[SCAN] monoclinic SnSi5GeC5 (space group Pm) (remark: doubtful: it includes the strain energy of another functional's geometry): mixing enthalpy with respect to Pm SnSi5Ge6 and Pm SnSi5C6 = 254.8 meV per atom